{"compound": "tetragonal (P42/nmc) HfO2 with Mg on 3.12% of the cation sites and compensating vacancies on 1.56% of the O sites", "system": "clamped to the polar phase's (111) plane at +3% biaxial strain, in its own lowest orientation, one quasi-random Hf31MgO63 cell", "method": "r²SCAN+rVV10", "remark": "the tetragonal cell is distorted, and is tetragonal only on average", "mean atomic charge of Mg from Bader analysis [e]": 1.77, "mean atomic charge of Hf from Bader analysis [e]": 2.73, "mean atomic charge of O from Bader analysis [e]": -1.37}